At the transition-state theory on ωB97M-V//r2SCAN+rVV10 level, the reaction C11H19O2* + H2 → Hthd + H* at a full inhibitor layer of 2,2,6,6-tetramethyl-3,5-heptanedione (enol) (bound by Hthd + NH2* → C11H19O2* + NH3; 1.7 per nm²) on amorphous Si3N4 surface with 4.3 NH2 nm⁻² and 4.3 NH nm⁻² (surface cell area 1.16 nm², p = 10 Pa) (remark: r2SCAN+rVV10 missed its lab check on layers' densities and losses; its edge-sharing tetrahedra may be unusually reactive; one patch of a glass that a learned potential made; the slab has a lower form) shows an Arrhenius activation energy for desorption of the gaseous product at 250 °C of 0.82 eV and a log10 k in s⁻¹ for the product desorption step at 250 °C of 10.4.
At the transition-state theory on optB88-vdW//r2SCAN+rVV10 level, the reaction OH* + BuPO3H2 → O2P(OH)Bu* + H2O (BuPO3H2 = butylphosphonic acid) on amorphous SiO2 surface with an OH density of 4.1 nm⁻² (surface cell area 1.45 nm², p = 10 Pa) (remark: not checked against measurements; one patch of a glass that a learned potential made; the slab has a lower form) shows an Arrhenius activation energy for desorption of the gaseous product at 250 °C of 0.31 eV and a log10 k in s⁻¹ for the product desorption step at 250 °C of 12.7.
According to transition-state theory on r2SCAN+rVV10, the reaction C2H3O2* + H2O → AcOH + OH* at a full inhibitor layer of acetic acid (bound by AcOH + OH* → C2H3O2* + H2O; 5.4 per nm²) on amorphous Al2O3 surface with an OH density of 7.2 nm⁻² (surface cell area 1.11 nm², p = 10 Pa) (remark: this method missed its lab check on layers' densities and losses; one patch of a glass that a learned potential made; the slab has a lower form; with estimated vibrations) has an Arrhenius activation energy for desorption of the gaseous product at 250 °C of 0.76 eV, a log10 A (s⁻¹) for desorption of the gaseous product at 250 °C of 19.1 and a log10 k in s⁻¹ for the product desorption step at 250 °C of 11.7.
At the transition-state theory on r2SCAN+rVV10 level, the reaction Ru(dmbd)(CO)3 → Ru(dmbd)(CO)2* + CO (Ru(dmbd)(CO)3 = tricarbonyl(2,3-dimethylbutadiene)ruthenium) on amorphous Ta2O5 surface with an OH density of 4.7 nm⁻² (surface cell area 1.27 nm², p = 10 Pa) (remark: not checked against measurements; one patch of a glass that a learned potential made; other bonds change too; the slab has a lower form) shows an Arrhenius activation energy for desorption of the gaseous product at 250 °C of 0.17 eV, a log10 A (s⁻¹) for desorption of the gaseous product at 250 °C of 14.1 and a log10 k in s⁻¹ for the product desorption step at 250 °C of 12.5.
According to transition-state theory on r2SCAN+rVV10, the reaction O-H* + MoO2Br2 → O-MoO2Br* + HBr on amorphous TiO2 surface with an OH density of 4.1 nm⁻² (surface cell area 1.46 nm², p = 10 Pa) (remark: not checked against measurements; one patch of a glass that a learned potential made) has an Arrhenius activation energy for desorption of the gaseous product at 250 °C of 0.39 eV, a log10 A (s⁻¹) for desorption of the gaseous product at 250 °C of 15.1 and a log10 k in s⁻¹ for the product desorption step at 250 °C of 11.4.
At the transition-state theory on optB88-vdW//r2SCAN+rVV10 level, the reaction O-H* + HfCpCl3 → O-HfCl3* + CpH (HfCpCl3 = trichloro(cyclopentadienyl)hafnium) at a full inhibitor layer of bis(dimethylamino)dimethylsilane (bound by SiMe2(NMe2)2 + H* → SiC4H12N* + C2H7N; 1.7 per nm²), less one molecule per cell, on amorphous HfO2 surface with an OH density of 6.7 nm⁻² (surface cell area 1.19 nm², p = 10 Pa) (remark: not checked against measurements; includes a rearrangement of the surface; one patch of a glass that a learned potential made; other bonds change too; with estimated vibrations) shows an Arrhenius activation energy for desorption of the gaseous product at 250 °C of 0.80 eV and a log10 k in s⁻¹ for the product desorption step at 250 °C of 9.1.